interstitial oxygen at the commensurate interface between C54-phase TiSi2(001) and titanium-terminated TiN(111), one solute in every 1.38 nm², 7:19 surface cells coincident, 4.2° twist, TiN lattice strained by -3.1% and -3.6%, axes ordered from a (shortest) to c (longest) by r2SCAN meta-GGA (remark: not checked against measurements; an idealized interface, with no sites tried inside the TiN; may not be fully relaxed; the host has moments that may be an artifact; the interface was relaxed in a higher electronic state) => segregation energy of the most favorable segregation site, with respect to an interstitial site in bulk TiSi2 (negative for binding) -2.77 eV
interstitial H at the (131) twin boundary in C54 TiSi2, one impurity atom per 0.73 nm², a being the shortest cell edge and c the longest by r2SCAN meta-GGA (remark: not checked against measurements) => segregation energy of the most favorable segregation site, with respect to an interstitial site in bulk TiSi2 (negative for binding) -0.27 eV